{"compound": "VSn2PtS8", "space_group": "P2/m", "method": "rev-vdW-DF2", "D(E) averaged from about 0.4 eV below to about 0.4 eV above EF [states/eV per atom]": 0.305, "DOS spin polarization near EF [%]": 55.51, "largest local magnetic moment (spin contribution) [μ_B]": 1.117}
{"compound": "cubic Cu7V", "space_group": "Fm-3m", "method": "MACE-MPA-0 (machine-learned potential)", "remark": "without LO-TO splitting", "highest-frequency Γ mode without LO–TO splitting [cm⁻¹]": 248}
{"compound": "Ta5Nb4", "space_group": "Fmmm", "system": "-0.75% uniaxial strain along [010]", "method": "optB88-vdW", "D(E) averaged from about 0.2 eV below to about 0.2 eV above EF [states/eV per atom]": 1.429}
{"compound": "tetragonal Al2RuIr2MnZr2", "space_group": "P-4m2", "method": "HSE03", "remark": "doubtful", "volume per atom [Å^3/atom]": 15.9}
{"compound": "orthorhombic Pt2Se3", "space_group": "Cmcm", "method": "rev-vdW-DF2", "reflectance at 589 nm [%]": 42.46, "optical extinction coefficient at a wavelength of 589 nm": 2.031, "refractive index at a wavelength of 193 nm": 1.548, "optical extinction coefficient at a wavelength of 193 nm": 1.751}
{"compound": "BaSrH2Br4", "space_group": "P1", "system": "P1 order with 67% unlike pairs", "method": "PBE0", "remark": "doubtful: it includes the strain energy of another functional's geometry", "energy relative to the Pm ordering [meV per atom]": 1.500}
{"compound": "tetragonal BiGaPt2Zr2", "space_group": "I-42d", "system": "+2% biaxial strain in (110), no Poisson relaxation", "method": "r2SCAN", "calculated minimum direct band gap [eV]": 0.932}
{"compound": "rhombohedral Sc3InN4", "space_group": "R3m", "system": "under biaxial strain of +1.2% in the (0001) plane", "method": "SevenNet-l3i5 (machine-learned potential)", "volume per atom [Å^3/atom]": 15.2}
{"compound": "trigonal GaAg2Cd6", "space_group": "P-3m1", "method": "SOGGA", "volume per atom [Å^3/atom]": 19.0}
{"compound": "HfSnPtSe6", "space_group": "R3", "system": "at 3 GPa", "method": "HSE06+D3", "cell length a [Å]": 6.374, "unit-cell parameter c [Å]": 17.48, "crystal density [g/cm³]": 7.826, "average nearest-neighbour interatomic distance [Å]": 2.541, "shortest Pt–X distance (X in the first shell) [Å]": 2.507, "longest center-to-vertex distance in the Pt coordination polyhedron [Å]": 2.510}
{"compound": "monoclinic HfPbNa2Se4", "space_group": "P2/m", "method": "PET-OMat-S (machine-learned potential)", "formation energy per atom [eV per atom]": -1.08}
{"compound": "tetragonal Al3Ag3Co2", "space_group": "P4/mmm", "system": "under 10 GPa", "method": "LDA", "volume per atom [Å^3/atom]": 12.8}
{"compound": "CaAuLi3", "space_group": "I4mm", "method": "r2SCAN", "bulk modulus [GPa]": 22}
{"compound": "tetragonal AlVTi", "space_group": "I4mm", "method": "MACE-MPA-0 (machine-learned potential)", "formation energy per atom [eV per atom]": -0.19}
{"compound": "rhombohedral Co3Ru2Si10", "space_group": "R-3m", "system": "under 2.5 GPa", "method": "r2SCAN", "D(E) averaged from about 0.4 eV below to about 0.4 eV above EF [states/eV per atom]": 0.319}
{"compound": "hexagonal titanium", "space_group": "P6/mmm", "system": "under uniaxial strain of -0.5% in the [0001] direction", "method": "PET-OMat-S (machine-learned potential)", "strain energy Es [meV per atom]": 0.324, "uniaxial tensile stress (negative in compression) [GPa]": -1.246}
{"compound": "triclinic C22H12O4", "space_group": "P-1", "method": "r²SCAN+rVV10", "electron band mass [m₀]": 2.66}
{"compound": "orthorhombic AlGaPAs", "space_group": "Pmm2", "system": "under biaxial strain of -3% in the (001) plane", "method": "GW (G₀W₀@r²SCAN)", "calculated minimum direct band gap [eV]": 2.303}
{"compound": "Ag4InSn2Sb", "space_group": "Pmm2", "method": "HSE06", "remark": "doubtful: it relaxed to a cell whose proportions differ from the given one's by over 8%", "formation energy per atom [eV per atom]": 0.07}
{"compound": "trigonal ZnCdSe2", "space_group": "P3m1", "system": "under biaxial strain of -1.2% in the (0001) plane", "method": "Stillinger-Weber (force field)", "volume per atom [Å^3/atom]": 24.7}
{"compound": "orthorhombic chlorogermane", "space_group": "Cmc2_1", "system": "under 2 GPa", "method": "rVV10", "remark": "doubtful", "directional harmonic mean hole mass ⟨1/mh*⟩⁻¹ [m₀]": 1.074}
{"compound": "Sn4Pb4SeSTe6", "space_group": "P-1", "method": "HSE06", "calculated band gap [eV]": 0.57}
{"compound": "hexagonal WTaN2", "space_group": "P-6m2", "method": "r2SCAN", "D(E) averaged from about 0.2 eV below to about 0.2 eV above EF [states/eV per atom]": 0.417, "Fermi-surface average of vF [10⁵ m/s]": 5.414}
{"compound": "monoclinic In3Ag3Ni4", "space_group": "P2/m", "method": "HISS", "volume per atom [Å^3/atom]": 16.7}